Task: estimate the RPBE result for a TiNbO4(100) slab (space group I-4m2) (film thickness 5.9 Å).
Answer: net spin moment 0.04 μB per atom

Task: estimate the LDA result for a Heusler Ru2FeSn(110) slab (film thickness 8.7 Å).
Answer: net spin moment 0.84 μB per atom

Task: estimate the PBE result for a half-Heusler NiMnSb(110) slab (space group F-43m) (film thickness 10.4 Å).
Answer: net spin moment 1.34 μB per atom

Q: What does r²SCAN give for the (100) surface of ZrTiCoSi2 (space group I-4m2) (5.6 Å film)?
A: The net spin moment is 0.39 μB per atom.

Q: What does PBEsol give for the (11-20) surface of CrMnTe2 (space group P-3m1) (8.2 Å film)?
A: The net spin moment is 1.86 μB per atom.

Task: estimate the PBEsol result for manganese monoantimonide (space group P6_3/mmc).
Answer: net spin moment 1.44 μB per atom
As measured, MnSb (P63/mmc) has a saturation moment per atom of 1.76 μB (extrapolated to 0 K).

Task: estimate the r²SCAN result for a two-dimensional crystal of TiGaCl6 (space group R3) (1 ML).
Answer: net spin moment 0.12 μB per atom

Q: What does LDA give for Cu2Sb-type manganese aluminum germanide?
A: The net spin moment is 0.56 μB per atom.
Measurements on it find a saturation moment per atom of 0.567 μB (Cu2Sb type, spontaneous moment).

Task: estimate the PBEsol result for manganese ditelluride (space group Pa-3).
Answer: net spin moment 0.36 μB per atom

Q: What does PBE+D3(BJ) give for Mn4Se3Te (space group Amm2)?
A: The net spin moment is 0.70 μB per atom.

Q: What does PBE give for a PtNi6(100) slab (space group C2/m) (film thickness 10.0 Å)?
A: The net spin moment is 0.64 μB per atom.

Q: What does PBE give for the (11-20) surface of Cr3Te2Se (space group P-6m2) (5.7 Å film)?
A: The net spin moment is 2.00 μB per atom.